{"formula": "bare Cu(111) surface", "case": "reaction Ta(NMe2)5 → C10H29N5Ta* + H* (by C-H scission; Ta(NMe2)5 = pentakis(dimethylamido)tantalum) at a full inhibitor layer of butanethiol (bound by BuSH → C4H9S* + ½ H2; 6.1 per nm²), less one molecule per cell,, 1.48 nm² cell, gas at 10 Pa", "xc": "transition-state theory on optB88-vdW//r2SCAN+rVV10", "remark": "not checked against measurements; a surface atom is drawn up, over an unknown barrier; from a constrained structure, not a true saddle; the final products' energy is unknown; with estimated vibrations", "log10 of the net rate per site in s⁻¹, ignoring competing reactions (150 °C)": -28.4, "log10 of the net rate per site in s⁻¹, ignoring competing reactions (250 °C)": -23.3, "log10 of the net rate per site in s⁻¹, ignoring competing reactions (350 °C)": -19.8}
{"formula": "adsorbate-free Ge(001)-(2×1)", "case": "reaction SiH3Cl(g) → SiH2Cl* + H* (dissociative adsorption) at the two atoms of one dimer (bare Ge and bare Ge), 2.56 nm² cell", "xc": "HSE06-D3(BJ)//r2SCAN+rVV10", "remark": "not checked against measurements", "adsorption energy before reaction (negative if bound) [eV]": -0.46, "reaction energy (from the separated reactants to the product) [eV]": -1.73}